Computed values

Measurements on Cs2GeTe4 (orthorhombic) find a density of 5.06 g/cm³ (single crystal, X-ray density from lattice parameters). HSE06+D3 predicts that orthorhombic Cs2GeTe4 in Pnma, no. 62 has a calculated least direct gap of 0.99 eV, a density of 5.42 g/cm³ and an energy above competing phases of -18 meV/atom.